Calculated properties

a-InGaZnO$_{4}$, O atom (neighbours Zn at 1.98 Å (which has 4 O), In at 2.08 Å (5 O), In at 2.13 Å (4 O), Ga at 2.32 Å (4 O); 2.23 Å from the defect) at an O vacancy (charge 0; the missing O was bonded to 1 In, 2 Ga and 1 Zn; nearest metals Ga at 1.5 Å, Ga at 1.7 Å, Zn at 2.2 Å, In at 2.4 Å and Ga at 3.5 Å), smeared by 1 eV, energy axis anchored to the peak position measured for ZnO by LAK with a full core hole on r2SCAN geometries (remark: such values missed their lab check; a learned potential made the glass) -> energy of the 5th of 5 peaks in the oxygen K-edge X-ray absorption spectrum 540.9 eV
H-covered Si(111) at 10.4 H atoms/nm², starting from the clean (2×2) reconstruction with adatoms and rest atoms, in-plane supercell area: 1.53 nm2 by r2SCAN+rVV10 (remark: a rebuilt layer, which a real surface needn't reach; from a provisional projection) -> initial mean ICOHP of intact Si–Si backbonds, surface Si later bonded to 1 added H -5.18 eV, mean ICOHP of the intact Si–Si back bonds after modification, for surface Si bonded to 1 added H -5.55 eV
CH$_{2}$NH(ads) → CH$_{2}$N(ads) + H(ads) on Ni-terminated δ-Ni$_{2}$Si(100) (axes b < a < c) by rev-vdW-DF2 (remark: not checked against measurements) -> Δ$_{r}$E for separately adsorbed species 0.26 eV
amorphous SiO$_{2}$ surface with OH at an areal density of 4.1 nm⁻², C atom (in a molecule with no bond to the surface; bonded to 4 C) of intact adsorbed dicobalt hexacarbonyl tert-butylacetylene, 0.69 nm⁻² coverage by r2SCAN ΔSCF on r2SCAN+rVV10 geometries (remark: its lab check passed, but had no case like this; one small patch, and a learned potential made the glass; the surface is metastable, as it has a lower form) -> C 1s BE (vs. E$_{vac}$ of the adsorbate-free surface, one-point calibration to experiment) 290.33 eV
the aqueous cleavage of the In-As bond of InCl2(H2O)-AsH2 (a cluster model of InAs) by OH⁻, 3 further explicit waters, etchant at 1 mol/L, hydrolysis by ωB97M-V/C-PCM//B3LYP-D4 (remark: this method missed its lab check; the change with temperature is unreliable; the metal has fewer neighbors than in many solids, so may react far more easily than its film; the metal may hold too few waters; ωB97M-V's barriers on metals are below measured ones) -> log₁₀(k$_{TST}$/s⁻¹) per bond (80 °C, [etchant] = 1 M) -4.6
scission of chemisorbed SiClF$_{3}$ into adsorbed SiF$_{3}$ and adsorbed Cl on CsCl-type RuSi(110) with Ru/Si termination by optB88-vdW//rev-vdW-DF2 (remark: the same calculation in rev-vdW-DF2 missed its lab check) -> forward activation barrier from the adsorbed reactant 0.64 eV, apparent activation energy relative to the gas-phase reactant 0.29 eV
unsupported (111) nanosheet comprising 5 cationic layers of orthorhombic Pca21-HfO$_{2}$, polar axis: c, biaxial strain: +1.5%, adsorbates per 46 Å² cell: 1 OH⁻ (positive face) + 1 H⁺ (negative face) by r2SCAN+rVV10 (remark: not checked against measurements) -> average bond length of OH coordinated to 2 cations on the negatively polarized surface 2.20 Å, avg. Bader partial charge of OH (bound to 2 cations, negative polar surface) -0.70 e
Ta$_{3}$N$_{5}$ (amorphous), reaction Ta-N + HF → Ta-F + H-N of one molecule with one Ta-N bond, attack on the Ta of one TaN4 unit, at a 1.91 Å bond selected for a low-lying product, leaving N shared by 3 Ta at 109° and 133° to that bond by PBE0-D3(BJ) on r2SCAN+rVV10 geometries (remark: a learned potential made the glass) -> calculated band gap at Γ of the host cell before the molecule is added 3.05 eV
an adlayer of RuCp on Al-terminated RuAl(100), 1.61 nm² cell by rev-vdW-DF2 (remark: the program warned about an electronic state) -> Φ(θ = 4.3 nm⁻²) 3.90 eV, average Bader charge per adsorbate at a coverage of 4.3 nm⁻² -1.39 e
β-Si3N4(0001) with 6.0 Si-H and 6.0 NH per nm², surface N atom (bonded to 3 Si; 1.6 Å below the surface's top heavy atom; one of 12 alike) by HSE06 ΔSCF on r2SCAN+rVV10 geometries (remark: its lab check passed, but had no case like this) -> vacuum-referenced N 1s core-level binding energy calibrated against one experimental peak 401.51 eV
zinc blende GaN with Y on 4.17% of the cation sites, stress-free, one quasi-random Ga46Y2N48 cell by r2SCAN+rVV10 -> effective coordination number of gallium 4.0, mean Ga bond length 1.949 Å, effective coordination number of yttrium 4.0, mean Y bond length 2.186 Å, effective coordination number of nitrogen 3.9, mean N bond length 1.953 Å
P21/c-ZrO$_{2}$, lattice-matched to the polar phase's (011) plane under +3% biaxial strain, in its own preferred orientation by energy by r2SCAN+rVV10 (remark: not checked against measurements) -> mean strain-clamped static permittivity, electronic plus ionic 22.2, static permittivity normal to the film (at fixed strain, with its long axis at about 45° to the film's normal, its twofold axis in the film's plane and the normal within its obtuse angle) 22.8, mean optical dielectric constant 5.09, lowest principal static κ at fixed strain 19.1, intermediate principal low-frequency dielectric constant at constant strain, ionic plus electronic 23.7, highest principal static relative permittivity at constant strain 23.8
product complex of the gas-phase protolysis Nb((CH3)3CN)(N(CH3)2)3 + HCOOH → Nb((CH3)3CN)(N(CH3)2)2(HCOO) + HN(CH3)2, singlet state by ωB97X-D3(BJ) -> ΔS(298 K, 1 bar) relative to separated reactants -187.0 J/(mol K), sum of Hirshfeld charges on the atoms of the first reactant 0.20 e
TiN(111) capped by 1 ML O in the next-layer N positions, with one in three O bearing H, full inhibitor layer of trimethoxy(propyl)silane (bound by Si(nPr)(OMe)3 + H* → SiC5H13O2* + CH4O), A = 1.62 nm², θ = 1.8 molecules nm⁻² by r2SCAN+rVV10 -> maximum pinhole diameter after loss of the most weakly bound molecule 6.4 Å, surface coverage θ from the molecules' van der Waals radii 0.82, largest opening diameter 3.6 Å, mean molecular height above the surface, measured to the topmost atom 4.8 Å
Ru–acac bond cleavage on Ru(10$\bar{1}$5) (Ru(acac)(CO)$_{2}$* → Ru(CO)$_{2}$* + acac*), acac: acetylacetonate by optB88-vdW//rev-vdW-DF2 (remark: this method puts whole depositions too far uphill) -> Δ$_{r}$E for separately adsorbed species -0.42 eV
W(110) with 0.9 F per nm² on its terrace, etch step *WO + *F → WOF(g) (the W is an adatom, and takes F from the terrace), 1.13 nm² cell by r2SCAN+rVV10 (remark: not checked against measurements; the open-shell product is less sure) -> reaction energy including product desorption 5.45 eV, desorption energy of the volatile product 6.48 eV